Computed values

Formula	Symmetry	Case	Theory	Remark	Result
decomposition of surface-bound SiHOCH₃ to surface-bound SiOCH₃ and H on Si-terminated ZrSi₂(021) (c < a < b)	-	-	optB88-vdW//rev-vdW-DF2	not checked against measurements	energy change of the surface reaction, each species adsorbed on its own -0.53 eV
bixbyite In₂O₃	-	complex formed by substitutional C on the O site and substitutional F on the O site (C_{O}–F_{O}), charge 0, spin 1/2, about C1 symmetry, nucleus: In with 5 O at 2.15 to 2.33 Å and 1 C at 2.21 Å, 2.21 Å from the atom with the most spin	PBEsol on HSE06 geometries	this charge is never the stable one	C_Q(¹¹⁵In) -144 MHz; site spin magnetisation (Voronoi-cell integration) 0.015 electrons
clean (1-102) face of α-phase Al₂O₃	-	etch step PF3(g) → F (on 1 Al) + PF2 (on 2 Al and 1 O) (PF3 breaking its P-F bond), cell area 1.22 nm²	r2SCAN+rVV10	the path starts from an adduct; the saddle covers only a later part of the step	zero-point correction to the activation barrier (from the start of the path) 0.00 eV
hydroxylated m-HfO₂(-111) surface (OH coverage: 2.3 nm⁻² terminal, 2.3 nm⁻² bridging)	-	band of the C-C stretch of CH bonded to two C and Ru (the lower in wavenumber of 2 such; one mode per cell) at the reacting site after the step O-H* + RuCp2 → O-Ru(C5H5)* + CpH, 1.3 nm² surface cell	rev-vdW-DF2	the product may have lower forms	average interatomic distance in the bonds that stretch 1.438 Å
beta-Si₃N₄	-	complex formed by substitutional C on the Si site and substitutional C on the Si site (C_{Si}–C_{Si}), spin magnetic moments of 0 and 1 μB in charge states -2 and -3, respectively, metastable in charge state -2	HSE06	it has rearranged away from the named sites; one charge is never the lowest (negative U); one vibration describes it poorly; such values missed their lab check	Huang–Rhys factor for lattice relaxation after the charge-state change -3 → -2, evaluated in charge state -2 21; effective vibrational quantum ħΩ at charge -2 along the generalized coordinate Q between charge states -2 and -3 63 meV; Huang–Rhys factor for lattice relaxation after the charge-state change -2 → -3, evaluated in charge state -3 37; effective vibrational quantum ħΩ at charge -3 along the generalized coordinate Q between charge states -2 and -3 58 meV; emission FWHM at 0 K for hole capture in charge state -3 0.43 eV
wurtzite GaN	P6₃mc, No. 186	complex formed by substitutional Fe on the Ga site and substitutional Mg on the Ga site (Fe_{Ga}–Mg_{Ga}), charge 0, Cs symmetry, local vibrational mode: the highest of 3, mainly a stretch of N-Mg, in a phonon gap	PBEsol at r2SCAN's lattice	its lab check passed, but had no case like this	harmonic frequency 454 1/cm
(111) face of bare platinum	-	ordered monolayer of the amine C18H39N (R-NH2 → RNH2*, R = octadecyl), 2-molecule cell, 4.28 molecules/nm²	optB88-vdW on rev-vdW-DF2 geometries	not checked against measurements	per-molecule reaction energy ΔE_r (from the uncoated surface and gaseous reactant, ΔE_r < 0 favorable) -3.07 eV
rutile GeO2	P42/mnm	F on O's site next to a vacancy of O, charge 0, spin 1/2, about C2v symmetry, nucleus: O with 3 Ge at 1.84 to 1.99 Å, 1.99 Å from the atom with the most spin, mean of 4 alike	HSE06	-	PAW-sphere p spin population of the atom 0.035 electrons
AlN in the zinc blende structure with As on 8.33% of anion sites	-	fully relaxed Al₄₈N₄₄As₄ supercell	LDA	not checked against measurements	lattice parameter a 4.437 Å
perovskite SrZrO₃ with 1 W substituting for Zr and 1 Sr vacancy per 8 formula units	-	stress-free P1 cell, most stable ordering found, pseudocubic frame with a ≤ b ≤ c	PBEsol	the same calculation in r2SCAN+rVV10 missed its lab check; the cell is polar, so this may be a frozen ferroelectric's response	soft-mode frequency (E ∥ a) 73 1/cm; wavenumber of the soft transverse optical phonon polarised along b 90 1/cm; c-axis soft-mode frequency 149 1/cm; fraction of the a-axis ionic permittivity due to the soft mode 0.14; soft-mode dielectric strength normalised to the sum over all polar phonons (E ∥ b) 0.10; proportion of the ionic dielectric response along c arising from the soft phonon 0.11
amorphous InZnO_x (In/Zn = 1/5)	-	Zn atom (bonded to 4 O; 3.08 Å from the defect) at an O vacancy holding one H (charge -1; as H on metal; the missing O was bonded to 1 In and 3 Zn; nearest metals Zn at 1.6 Å, Zn at 1.9 Å, In at 2.1 Å, Zn at 2.5 Å and Zn at 3.1 Å)	LAK on r2SCAN geometries	such values missed their lab check; a learned potential made the glass; it may ionize in a larger cell; metals trap two of the electrons, and in HSE06 such forms are almost never as stable as charge +1	QCC C_Q for Zn-67 19.9 MHz
clean (111) surface of rhodium	-	O atom (in C3NiO3; bonded to C; O-C 1.17 Å; one of 2 alike) of the adsorbed product of the step Ni(CO)4 → Ni(CO)3* + CO*, θ = 1.01 nm⁻²	r2SCAN ΔSCF on r2SCAN+rVV10 geometries	not checked against measurements; the product may have lower forms	BE(O 1s) + Φ(adsorbate-free surface) − BE(O 1s, O bonded to C in Ni(CO)₄ gas) -3.92 eV; O 1s BE shift, initial-state part (adsorbate-free surface WF added, reference: O bonded to C in gas-phase Ni(CO)₄) -0.84 eV; electronic relaxation part of the work-function-corrected oxygen 1s XPS shift vs. O attached to C in Ni(CO)₄ vapour (Φ of the adsorbate-free surface added) -3.08 eV
Ni diffusion along the Cu(111)/β-Si₃N₄(0001) coincidence interface	-	domain-matched at 9:1 surface unit cells, 0° twist, Si₃N₄ carrying strains of -0.3% and -0.3%	r²SCAN	this method missed its lab check; an idealized interface	excess energy of Ni on a substitutional site over the most favorable Ni configuration there 0.00 eV; excess energy of the Ni_Cu–V_Cu defect complex over the most favorable Ni state there 0.80 eV; E(Ni interstitial or interstitialcy) − E(most stable Ni state there) 0.54 eV
near-interface Ga vacancy with added H in an amorphous HfO₂/amorphous InGaZnO₄ stack	-	depth in a-InGaZnO₄ = 1.0 Å, relative to interface 1	r²SCAN	one site in one model; one charge is only metastable; the glass itself may hold the carrier; includes a wider rearrangement of the stack; the same calculation in HSE06 missed its lab check	(0/-1) charge transition level above the VBM of amorphous InGaZnO₄ 2.01 eV
tellurantimony (Sb₂Te₃)	-	substitutional Bi on the Sb site (Bi_{Sb})	r2SCAN+rVV10	-	Q_Bader(Bi), q = 0 0.75 e
surface dissociation step Hf(NH₂)Br₄* + * → Hf(NH)Br₄* + H* on Hf/N-terminated HfN(100)	-	-	r2SCAN+rVV10//rev-vdW-DF2	this method puts whole depositions too far uphill	energy change of the surface reaction, each species adsorbed on its own -0.45 eV
hafnon (HfSiO₄)	-	complex formed by substitutional P on the Si site and a missing Hf atom (P_{Si}–v_{Hf}), charge -1, atom: Hf with 7 O at 1.96 to 2.22 Å, 3.6 Å from the defect	r²SCAN	-	net Bader charge on Hf in the ground state 2.71 e; shift in the QTAIM atomic charge of Hf from its value in the defect-free crystal -0.03 e
an extra He atom in amorphous Ta36Si14N50	-	in one cell, at the most stable site, with nearby atoms N 2.31, Ta 2.34, N 2.35, N 2.44, N 2.45, Ta 2.73 Å away	r²SCAN	a most stable site has a host atom moved to another place, and a lower one may have been missed; a learned potential made the glass	vibration frequency of the softest of the three helium modes in a static host 298 1/cm; middle of the three He normal-mode frequencies in a rigid host 348 1/cm; highest of the three local vibrational mode (LVM) frequencies of He in the frozen host 557 1/cm
α-cristobalite SiO2(101) with 4.9 OCH3 per nm²	-	one impact of a neutral 25 eV Ar atom, incident along the normal, aimed at a point 0.1 Å from the highest Si atom, on a line that passes 1.24 Å from H 1.9 Å above the top and 1.33 Å from C 0.8 Å above the top, slab at 0 K, at the moment of the greatest force on the projectile	RPBE on r2SCAN geometries	not checked against measurements; one trajectory, not a mean	potential energy referenced to the undisturbed surface and a distant projectile 7.43 eV
Si3N4 on Si(111)	-	N atom (bonded to 3 Si at 1.76 to 1.80 Å; 5.1 Å from the defect's centre; 2.9 Å into the amorphous Si3N4 from the other interface) at an N vacancy (charge 0; spin moment 1 μB; 4.2 Å into the amorphous Si3N4 from the interface) in a stack	r2SCAN ΔSCF on HSE06 geometries	atoms' shifts narrowly missed their lab check; one small model of the interface; the mean of any spin-split line; atoms move off their sites	ΔE_B(N 1s) referenced to the average line position inside the a-Si₃N₄ layer without the defect 0.15 eV
reaction H2* → 2 H* on Si-terminated IrSi(011) (axes b < a < c) precovered with 15.3 Si per nm²	-	supercell area of 1.57 nm²	optB88-vdW//rev-vdW-DF2	the same calculation in rev-vdW-DF2 missed its lab check on clean surfaces' barriers; the surface itself rearranges; the layer is metastable	E_TS − E(separately adsorbed products) 2.35 eV
N2H4 adsorbed on Mo(110) precovered with 6.2 I per nm²	-	1.12 nm² cell	rev-vdW-DF2	this method missed its lab check on clean surfaces	ΔE_ads (negative for stable adsorption) -1.13 eV; change in E_ads with respect to the pristine surface (positive = less strongly bound) 0.61 eV
sigma-5 (210)[001] symmetric tilt grain boundary in fcc Au with B impurity	-	solute coverage of one atom per 0.76 nm²	r²SCAN	not checked against measurements	segregation energy to the free surface from an interstitial site in bulk gold, solute left where cleavage leaves it (negative if bound) -0.84 eV
the first intermediate in the aqueous cleavage of the Si-N bond of SiF3-NHSiH3 (a cluster model of silicon nitride) by H3PO4	-	3 further explicit waters, etchant at 1 mol/L, associative path; at this point: adduct	B3LYP-D4/C-PCM	-	entering group–reaction centre–leaving group bond angle 91 °